{"compound": "wurtzite GaP", "space_group": "P63mc", "system": "(11-20) surface, 7.7 Å film", "method": "PET-OMat-S (machine-learned potential)", "surface energy [J/m2]": 0.66, "lab value": "GaP (zinc-blende, F-43m): surface energy = 1.9 J/m² ((110) face)"}